Calculated properties

We ran EAM (force field) on FeNiPt2 (space group P4/mmm) (remark: doubtful: the cell and its end members may not have kept one structure) and found that its E_mix (ref. Ni3Fe and Pt3Fe, both Pm-3m) is -73.36 meV/atom.